unpassivated W(110) surface, reaction Cl* + AlMe2* → AlMe2Cl (ligand's removal by a reducing agent's fragment; following AlMe2Cl → AlMe2* + Cl*; the grafted Al is bonded to four W of the surface), 1.13 nm² surface cell by r2SCAN+rVV10 (remark: the starting surface has a lower form) => Al-Cl distance at the transition state (a bond that the reaction forms) 2.44 Å, Al-W distance at the transition state (a bond that the reaction breaks, shortest of 4) 2.76 Å, Al-W distance at the transition state (a bond that the reaction breaks, longest of 4) 3.59 Å, Cl-W distance at the transition state (a bond that the reaction breaks, shortest of 3) 2.52 Å, Cl-W distance at the transition state (a bond that the reaction breaks, longest of 3) 3.42 Å, C-W distance at the transition state (a bond that the reaction breaks) 2.52 Å